With rev-vdW-DF2, we obtain for N-terminated ε-TaN(10-11) with one Ta atom 3.7 Å below the surface replaced by Ti a Δz of Ti from the topmost clean-surface atoms (positive outward) of -3.71 Å, an off-centre displacement of the titanium atom of 0.01 Å, a minimum Ti–N interatomic distance of 2.14 Å, a minimum Ti–Ta interatomic distance of 2.90 Å, a Bader net atomic charge Q(Ti) of 1.63 e and a maximum atomic displacement d_max in the host of 0.05 Å.
With rev-vdW-DF2, we obtain for Ti_Si in TiSi(210) (Si/Ti termination, site depth 0.7 Å) (axes b < c < a) a Δz of Ti from the topmost clean-surface atoms (positive outward) of -0.36 Å, an off-centre displacement of the titanium atom of 0.31 Å, a minimum Ti–Si interatomic distance of 2.47 Å, a r(Ti–Ti) to the nearest neighbouring Ti atom of 2.53 Å, a Bader net atomic charge Q(Ti) of 0.20 e and a maximum atomic displacement d_max in the host of 0.15 Å.